{"compound": "GeSiO4", "space_group": "No. 113", "system": "(001) slab, d_slab = 11.2 Å", "method": "HSE06@PBE", "electron affinity [eV]": 4.8}
{"compound": "InGa3AsSb3", "space_group": "R3m", "system": "(11-20) surface, 10.8 Å film", "method": "SOGGA", "electron affinity [eV]": 4.1}
{"compound": "yttrium oxide (YO2)", "space_group": "No. 12", "system": "(010) slab, d_slab = 7.4 Å", "method": "vdW-DF2", "electron affinity [eV]": 2.3}
{"compound": "Y2CI2", "space_group": "P-3m1", "system": "sheet, 1 layer", "method": "HSE06+D3", "electron affinity [eV]": 4.4}
{"compound": "In5As4Sb", "space_group": "No. 44", "system": "(100) slab, d_slab = 8.7 Å", "method": "HSE06", "electron affinity [eV]": 3.8}
{"compound": "cesium terbium sulfide (CsTbS2)", "space_group": "No. 166", "system": "(11-20) slab, d_slab = 6.1 Å", "method": "GGA-PBEsol", "electron affinity [eV]": 3.1}
{"compound": "magnesium gallium telluride (MgGa2Te4)", "space_group": "No. 121", "system": "(101) slab, d_slab = 21.4 Å", "method": "HSE06", "electron affinity [eV]": 4.3}
{"compound": "magnesium mercury sulfide (MgHg2S3)", "space_group": "No. 36", "system": "(100) slab, d_slab = 18.4 Å", "method": "HSE06", "electron affinity [eV]": 4.5}
{"compound": "UO2F2", "system": "sheet", "method": "r²SCAN", "electron affinity [eV]": 6.4}
{"compound": "BiSc2SbTe6", "space_group": "No. 6", "system": "two-dimensional structure, 1 layer thick", "method": "r2SCAN+rVV10", "remark": "doubtful", "electron affinity [eV]": 3.5}
{"compound": "MgHgZnTe3", "space_group": "Cm", "system": "(010) surface, 4.5 Å film", "method": "HSEsol", "electron affinity [eV]": 3.2}
{"compound": "strontium zinc oxide (Sr2Zn3O5)", "system": "film, in (010) orientation,, around 8 Å in thickness, indices relative to the ordered structure's axes, outermost Zn exchanged for Hg", "method": "GGA-PBEsol", "electron affinity [eV]": 3.9}
{"compound": "Al2GaN2P", "space_group": "No. 156", "system": "(11-20) slab, d_slab = 10.0 Å", "method": "HSE06", "electron affinity [eV]": 3.8}
{"compound": "chalcopyrite CuBSe2", "system": "(110) slab, d_slab = 9.3 Å", "method": "HSE06", "electron affinity [eV]": 3.6}
{"compound": "MnBiSe2Br", "system": "(001) film, about 13 Å thick, with Sb for the outermost Bi", "method": "r²SCAN", "electron affinity [eV]": 4.3}
{"compound": "In2PAs", "space_group": "No. 31", "system": "(110) slab, d_slab = 8.2 Å", "method": "HISS", "electron affinity [eV]": 3.9}